DFT results

When VAsO5 [Pmn21] (-2.25% biaxial strain in the (001) plane, other dimensions held) is calculated with PBE+D3(BJ), the avg. NN distance r_NN is 1.709 Å, the distance from oxygen to the closest atom in its first coordination shell is 1.585 Å and the longest O bond length in the first coordination shell is 2.027 Å.
When Pt3NiSi4 [Pm, no. 6] (+2% biaxial strain in the (010) plane) is calculated with DFT-PBE, the mean density of states in a window of roughly ±0.2 eV centred on E_F is 0.302 states/eV per atom, the strain energy per atom is 7.639 meV/atom and the average in-plane stress (tensile positive) is 4.017 GPa.